Simulation summary

| Crystal | Case | Functional | Remark | Result |
|---|---|---|---|---|
| [1-210](30-34) STGB of hcp Hf | - | RPBE | not checked against measurements | separation work 2.81 J/m^2 |
| the fcc Cu(111) / 15.1 O atoms per nm² / fcc Cu(111) junction | listed from the bottom up, close-packed rows parallel, the two leads aligned | DFT-r2SCAN | this method missed its lab check; an idealized interface; the parted faces rebuild | smallest work of separation among the possible fracture planes 0.81 J/m^2 |
| Σ9 (552)/(-1-12)[1-10] asymmetric tilt grain boundary in bcc Ta | - | DFT-PBEsol | not checked against measurements; may depend on the cell's size | separation work 4.47 J/m^2 |
| [1-100](22-43) STGB of hcp Zr | - | RPBE | not checked against measurements; may depend on the cell's size; the boundary is a wide layer | separation work 2.68 J/m^2 |
| (31-44) twin boundary of hexagonal close-packed Ti | - | DFT-PBEsol | not checked against measurements; may depend on the cell's size | separation work 3.72 J/m^2 |